When amorphous Si78La16B6 oxynitride with 44% N is calculated with r2SCAN+rVV10 (remark: a learned potential made the glass), the mass density (ρ) is 3.415 g cm⁻³, the modulus of elasticity in tension is 117.887 GPa, the mean coordination of the cations is 4.361, the average distance between bonded atoms is 1.890 Å and the energy of formation ΔE$_f$ is -2.166 eV per atom.